Simulation summary

According to r2SCAN+SOC, a neutral Ba vacancy defect in tetragonal Ba₂AuAg₃Sn₄ in P4̄m2 (30-atom cell, chemical potentials of the pure elements) (remark: doubtful: it includes the strain energy of another functional's geometry) has an energy of formation of 3.86 eV.
According to HSE06 hybrid DFT, Ca5Au2Sn in Fmmm has a density of states within about 0.4 eV of the Fermi energy of 0.483 states/eV per atom.
At the DFT (PBEsol) level, monoclinic Sc₂Ge₂Te₅ in Cm shows a formation energy per atom of -0.68 eV/atom.
According to HISS, the orthorhombic GaB₄As₅ (100) surface in Imm2 (film thickness 6.9 Å) has a calculated direct band gap of 1.489 eV.
At the r2SCAN meta-GGA level, hexagonal Mg₃ZnAl₃ in P6₃/m (remark: doubtful) shows a density of states within about 0.4 eV of the Fermi energy of 0.349 states/eV per atom.
According to SG4, a thin film exposing the (112̄0) face of FrLuS₂ (slab thickness of about 8 Å, surface indexed in the ordered cell) has an ionization potential of 4.04 eV.
According to HSE06 hybrid DFT, a neutral Ti vacancy defect in tetragonal TiNb₂Sn in P4₂/mmc (32-atom cell, chemical potentials of the pure elements) (remark: doubtful: it includes the strain energy of another functional's geometry) has an energy of formation of 2.39 eV.
According to r2SCAN+SOC, a neutral Ti-on-Al antisite (site 1 of 3) in Ti4TaAl5 in P2/m (30-atom cell) has a density of states within about 0.4 eV of the Fermi energy of 0.776 states/eV per atom.
According to r2SCAN meta-GGA, the (010) surface of RuBiSb in P21/c (10.2 Å film) has an E_surf of 1.04 J/m2.
According to r2SCAN+SOC, the (10-10) surface of Ca2Pd6Ge3 in P-62m (12.6 Å film) has a density of states within about 0.2 eV of the Fermi energy of 0.435 states/eV per atom.
According to SevenNet-l3i5 (machine-learned potential), orthorhombic Sr₃MgIn in Cmcm has a cell volume per atom of 38.5 Å^3/atom.
At the DFT (PBEsol) level, the tetragonal Nb₈Mn (100) surface in I4/mmm (film thickness 14.5 Å) shows an E_surf of 2.59 J/m2.
At the DFT (PBEsol) level, the rhombohedral KLi₂AsBr₆ (101̄0) surface in R3̄ (film thickness 7.7 Å) shows an E_surf of 0.19 J/m2.
According to r2SCAN meta-GGA, the (010) surface of PbCdSn2Te4 in C2/m (11.1 Å film) has an ionization potential of 4.49 eV.
According to BEEF-vdW, the trigonal Zr₂TaSiC₄ (112̄0) surface in P3m1 (film thickness 5.1 Å) (remark: doubtful: it includes the strain energy of another functional's geometry) has an E_surf of 1.63 J/m2.
According to r2SCAN+D4, a neutral Te vacancy (next to 4 Zn) in MgZn6Se5Te2 in R3m (42-atom cell, from the pure elements) (remark: doubtful: it includes the strain energy of another functional's geometry) has an energy of formation of 3.21 eV.